- a-InGaZnO₄ obtained at a quenching rate of 270 K ps⁻¹, H atom (neighbours Zn at 1.74 Å (which has 3 O), In at 1.91 Å (5 O); nearest O at 2.85 and 2.86 Å) at an O vacancy holding one H (charge 0; as H on metal; the missing O was bonded to 2 In and 2 Zn; nearest metals Zn at 1.9 Å, In at 2.0 Å, In at 2.5 Å, Zn at 2.8 Å and In at 3.5 Å): r²SCAN (remark: a learned potential made the glass; this form is never the stable one in HSE06) integrated s spin density within the atom's PAW sphere 0.007 electrons
- amorphous Ga-Zn oxide (Ga:Zn = 1:5), O atom (neighbours Ga at 1.88 Å (which has 3 O), Zn at 2.03 Å (4 O), Zn at 2.04 Å (4 O), Zn at 2.10 Å (4 O); 3.47 Å from the defect) at an O vacancy holding one H (charge 0; as H on metal; the missing O was bonded to 1 Ga and 3 Zn; nearest metals Ga at 1.7 Å, Zn at 2.0 Å, Zn at 2.0 Å, Zn at 2.2 Å and Zn at 3.1 Å): LAK on r²SCAN geometries (remark: a learned potential made the glass; this form is never the stable one in HSE06) integrated s spin density within the atom's PAW sphere 0.005 electrons, p component of the local spin magnetization in the PAW sphere 0.060 electrons
- amorphous Ga2O3, Ga atom (neighbours O at 1.83, 1.86, 1.87 and 1.87 Å; nearest metal Ga at 2.78 Å; 4.01 Å from the defect) at an O vacancy (charge +1; the missing O was bonded to 3 Ga; nearest metals Ga at 1.7 Å, Ga at 2.0 Å, Ga at 2.3 Å, Ga at 3.1 Å and Ga at 3.6 Å): HSE06 on r²SCAN geometries (remark: a learned potential made the glass; this form is never the stable one in HSE06) integrated s spin density within the atom's PAW sphere 0.004 electrons, p component of the local spin magnetization in the PAW sphere 0.004 electrons, d-orbital spin population in the atom's PAW sphere 0.000 electrons
- amorphous indium gallium zinc oxide with an atomic ratio of In:Ga:Zn = 4:2:3, In atom (neighbours O at 2.03, 2.08, 2.09 and 2.54 Å; nearest metal Ga at 3.05 Å; 1.94 Å from the defect) with the most spin in its sphere at an O vacancy (charge +1; the missing O was bonded to 2 In and 2 Zn; nearest metals In at 1.9 Å, Zn at 2.2 Å, In at 2.3 Å, Zn at 2.6 Å and In at 3.4 Å): LAK on r²SCAN geometries (remark: a learned potential made the glass; this form is never the stable one in HSE06) integrated s spin density within the atom's PAW sphere 0.086 electrons, p component of the local spin magnetization in the PAW sphere 0.080 electrons, d-orbital spin population in the atom's PAW sphere 0.003 electrons
- amorphous oxide of In and Ga in the atomic ratio 1:2, O atom (neighbours Ga at 1.85 Å (which has 3 O), Ga at 1.87 Å (4 O), Ga at 2.06 Å (6 O); 2.7 Å from the defect) at an O vacancy (charge +1; the missing O was bonded to 1 In and 2 Ga; nearest metals Ga at 1.5 Å, Ga at 1.9 Å, In at 2.4 Å, Ga at 3.5 Å and Ga at 3.5 Å): LAK on r²SCAN geometries (remark: a learned potential made the glass; this form is never the stable one in HSE06) integrated s spin density within the atom's PAW sphere 0.004 electrons, p component of the local spin magnetization in the PAW sphere 0.066 electrons
- amorphous indium gallium zinc oxide with an atomic ratio of In:Ga:Zn = 5:1:6, Zn atom (neighbours O at 1.98, 2.03, 2.08, 2.15 and 2.49 Å; nearest metal Zn at 2.91 Å; 3.92 Å from the defect) at an O vacancy (charge +1; the missing O was bonded to 1 In, 1 Ga and 2 Zn; nearest metals Ga at 1.6 Å, In at 2.1 Å, Zn at 2.2 Å, Zn at 2.9 Å and Zn at 2.9 Å): LAK on r²SCAN geometries (remark: a learned potential made the glass; it may ionize in a larger cell; this form is never the stable one in HSE06) integrated s spin density within the atom's PAW sphere 0.003 electrons, p component of the local spin magnetization in the PAW sphere 0.003 electrons, d-orbital spin population in the atom's PAW sphere 0.003 electrons
- amorphous indium gallium zinc oxide with an atomic ratio of In:Ga:Zn = 1:1:2, O atom (neighbours Zn at 1.93 Å (which has 4 O), In at 2.09 Å (6 O), In at 2.22 Å (6 O); 3.24 Å from the defect) at an O vacancy (charge +1; the missing O was bonded to 1 In and 2 Zn; nearest metals Zn at 1.9 Å, In at 2.0 Å, Zn at 2.4 Å, Zn at 2.8 Å and In at 3.4 Å): HSE06 on r²SCAN geometries (remark: a learned potential made the glass; this form is never the stable one in HSE06) integrated s spin density within the atom's PAW sphere 0.005 electrons, p component of the local spin magnetization in the PAW sphere 0.056 electrons
- amorphous In-Ga-Zn oxide (In:Ga:Zn = 1:3:6), H atom (neighbours Zn at 1.74 Å (which has 3 O), Zn at 1.75 Å (3 O); nearest O at 2.42 and 2.45 Å) with the most spin in its sphere at interstitial H (charge 0; as H on metal; nearest metals Zn at 1.7 Å, Zn at 1.7 Å, Ga at 2.8 Å, Zn at 2.8 Å and Zn at 3.1 Å): r²SCAN (remark: a learned potential made the glass; the structure isn't a minimum in HSE06; this form is never the stable one in HSE06) integrated s spin density within the atom's PAW sphere 0.166 electrons
- amorphous oxide of Ga and Zn in the atomic ratio 5:1, Ga atom (neighbours O at 1.87, 1.89, 1.89 and 1.96 Å; H at 1.74 Å; nearest metal Ga at 2.87 Å; 1.74 Å from the defect) at an O vacancy holding one H (charge 0; as H on metal; the missing O was bonded to 3 Ga; nearest metals Ga at 1.6 Å, Ga at 1.8 Å, Ga at 2.3 Å, Ga at 3.4 Å and Ga at 3.5 Å): HSE06 on r²SCAN geometries (remark: a learned potential made the glass; this form is never the stable one in HSE06) integrated s spin density within the atom's PAW sphere 0.010 electrons, p component of the local spin magnetization in the PAW sphere 0.013 electrons, d-orbital spin population in the atom's PAW sphere 0.006 electrons
- amorphous indium gallium zinc oxide with an atomic ratio of In:Ga:Zn = 1:2:1, H atom (neighbours Ga at 1.58 Å (which has 3 O); nearest O at 2.45 and 2.64 Å) at an O vacancy holding one H (charge 0; as H on metal; the missing O was bonded to 2 Ga and 1 Zn; nearest metals Ga at 1.6 Å, Zn at 2.1 Å, Ga at 2.3 Å, Ga at 3.1 Å and Zn at 3.1 Å): LAK on r²SCAN geometries (remark: a learned potential made the glass; this form is never the stable one in HSE06) integrated s spin density within the atom's PAW sphere 0.009 electrons
- amorphous oxide of Ga and Zn in the atomic ratio 2:1, Ga atom (neighbours O at 1.84, 1.85, 1.88 and 1.94 Å; nearest metal Ga at 2.75 Å; 2.06 Å from the defect) at an O vacancy (charge +1; the missing O was bonded to 3 Ga; nearest metals Ga at 1.9 Å, Ga at 2.1 Å, Ga at 2.4 Å, Ga at 2.8 Å and Zn at 3.1 Å): HSE06 on r²SCAN geometries (remark: a learned potential made the glass; this form is never the stable one in HSE06) integrated s spin density within the atom's PAW sphere 0.008 electrons, p component of the local spin magnetization in the PAW sphere 0.015 electrons, d-orbital spin population in the atom's PAW sphere 0.011 electrons
- amorphous indium gallium zinc oxide with an atomic ratio of In:Ga:Zn = 2:3:1, H atom (neighbours Zn at 1.75 Å (which has 4 O), Ga at 2.19 Å (4 O); nearest O at 2.02 and 2.40 Å) at interstitial H (charge 0; as H on metal; nearest metals Zn at 1.8 Å, Ga at 2.2 Å, In at 2.5 Å, Ga at 3.2 Å and Ga at 3.4 Å): HSE06 on r²SCAN geometries (remark: a learned potential made the glass; the structure isn't a minimum in HSE06; this form is never the stable one in HSE06) integrated s spin density within the atom's PAW sphere 0.207 electrons
- amorphous In-Ga oxide (In:Ga = 2:1), O atom (neighbours Ga at 1.86 Å (which has 4 O), In at 2.22 Å (5 O), In at 2.24 Å (6 O); 2.43 Å from the defect) at an O vacancy (charge +1; the missing O was bonded to 2 In and 2 Ga; nearest metals In at 1.8 Å, Ga at 2.0 Å, In at 2.3 Å, Ga at 2.8 Å and Ga at 3.4 Å): HSE06 on r²SCAN geometries (remark: a learned potential made the glass; it may ionize in a larger cell; this form is never the stable one in HSE06) integrated s spin density within the atom's PAW sphere 0.010 electrons, p component of the local spin magnetization in the PAW sphere 0.048 electrons
- amorphous oxide of In and Zn in the atomic ratio 1:2, In atom (neighbours O at 2.09, 2.14, 2.21, 2.22, 2.23 and 2.33 Å; nearest metal Zn at 3.05 Å; 3.71 Å from the defect) at interstitial H (charge 0; as H on metal; nearest metals Zn at 1.7 Å, In at 2.2 Å, Zn at 2.3 Å, Zn at 2.7 Å and In at 3.2 Å): HSE06 on r²SCAN geometries (remark: a learned potential made the glass; the structure isn't a minimum in HSE06; this form is never the stable one in HSE06) integrated s spin density within the atom's PAW sphere -0.001 electrons, p component of the local spin magnetization in the PAW sphere -0.001 electrons, d-orbital spin population in the atom's PAW sphere 0.000 electrons
- amorphous indium gallium zinc oxide with an atomic ratio of In:Ga:Zn = 1:1:4, In atom (neighbours O at 2.06, 2.14, 2.15, 2.16 and 2.36 Å; nearest metal Zn at 2.99 Å; 5.03 Å from the defect) at an O vacancy (charge +1; the missing O was bonded to 4 Zn; nearest metals Zn at 1.9 Å, Zn at 2.1 Å, Zn at 2.3 Å, Zn at 3.1 Å and In at 3.5 Å): HSE06 on r²SCAN geometries (remark: a learned potential made the glass; this form is never the stable one in HSE06) integrated s spin density within the atom's PAW sphere 0.002 electrons, p component of the local spin magnetization in the PAW sphere 0.001 electrons, d-orbital spin population in the atom's PAW sphere 0.000 electrons
- amorphous indium gallium zinc oxide with an atomic ratio of In:Ga:Zn = 3:1:2, O atom (neighbours Zn at 1.95 Å (which has 4 O), Zn at 2.06 Å (4 O), In at 2.19 Å (5 O), In at 2.23 Å (6 O); 2.4 Å from the defect) at interstitial H (charge 0; as H on metal; nearest metals Zn at 1.8 Å, In at 2.3 Å, In at 2.8 Å, Zn at 3.0 Å and Ga at 3.1 Å): LAK on r²SCAN geometries (remark: a learned potential made the glass; the structure isn't a minimum in HSE06; this form is never the stable one in HSE06) integrated s spin density within the atom's PAW sphere 0.005 electrons, p component of the local spin magnetization in the PAW sphere 0.072 electrons